Calculated properties

crystal  space group  functional  magnetization M [Bohr magnetons per atom]
orthorhombic Y2Ti3O9  Pnma, #62  HSE06  0.00
monoclinic sodium orthoniobate  C2/m, #12  r2SCAN+rVV10  0.00
orthorhombic Cu11Sb3  Amm2, #38  r2SCAN  0.00
rhombohedral NbBe3  R-3m, #166  r2SCAN  0.00